Simulation summary

trigonal CoRu2Mn (P3m1), at the lattice parameters of MnFe2Co / DFT-PBE / electronic DOS in a window of about ±0.2 eV centered on the Fermi energy 0.935 states/eV per atom / mean Fermi velocity ⟨vF⟩ 3.970 10⁵ m/s
CuPt-ordered Ga2PAs (R3m) / PET-OMat-S (machine-learned potential) / lowest optical phonon frequency at Γ (imaginary shown as negative) 64.83 1/cm
trigonal TaHfSe4 (P-3m1) / r²SCAN+rVV10 / computed band gap 0.00 eV
B1 HgTe / DFT-PBE / electronic DOS in a window of about ±0.2 eV centered on the Fermi energy 0.609 states/eV per atom / mean Fermi velocity ⟨vF⟩ 7.544 10⁵ m/s